Computed values

Task: estimate the optB88-vdW//r2SCAN+rVV10 result for an inhibitor layer of butylsilane (bound by SiH3(nBu) → SiC4H11* + ½ H2) on clean Cu(111) (cell footprint 1.48 nm²) (remark: r2SCAN+rVV10 missed its lab check on layers' densities and losses; a denser layer of further products may form).
Answer: incremental reaction energy per molecule from 5.4 to 6.1 molecules per nm² -1.06 eV

Q: What does r2SCAN+rVV10 give for an inhibitor layer of 1-octanethiol (bound by OctSH → C8H17S* + ½ H2) on bare Mo(110) (1.54 nm² cell) (remark: this method missed its lab check on layers' densities and losses)?
A: The incremental reaction energy per molecule from 3.9 to 4.6 molecules per nm² is -2.65 eV, the incremental reaction energy per molecule from 4.6 to 5.2 molecules per nm² is -2.63 eV, the incremental reaction energy per molecule from 5.2 to 5.9 molecules per nm² is -3.04 eV and the incremental reaction energy per molecule from 5.9 to 6.5 molecules per nm² is 0.26 eV.

Task: estimate the ωB97M-V//r2SCAN+rVV10 result for an inhibitor layer of bis(dimethylamino)dimethylsilane (bound by SiMe2(NMe2)2 + H* → SiC4H12N* + C2H7N) on amorphous SiO2 with 4.1 OH per nm² (1.45 nm² cell) (remark: r2SCAN+rVV10 missed its lab check on layers' densities and losses; one patch of a glass that a learned potential made; the slab has a lower form).
Answer: incremental reaction energy per molecule from 0 to 0.7 molecules per nm² -1.41 eV, incremental reaction energy per molecule from 0.7 to 1.4 molecules per nm² -0.80 eV, incremental reaction energy per molecule from 1.4 to 2.1 molecules per nm² -1.35 eV and incremental reaction energy per molecule from 2.1 to 2.8 molecules per nm² -0.66 eV

Task: estimate the r2SCAN+rVV10 on rev-vdW-DF2 geometries result for an ordered monolayer of the amine C4H11N (R-NH2 → RNH2*, R = butyl) on adsorbate-free monoclinic HfO2(001) surface (remark: not checked against measurements; a small difference, which magnifies errors; at one density or more, includes a rearrangement of the surface).
Answer: ΔE_rxn per additional molecule for a coverage change from 2.53 to 3.79 nm⁻² (exothermic if negative) -1.5 eV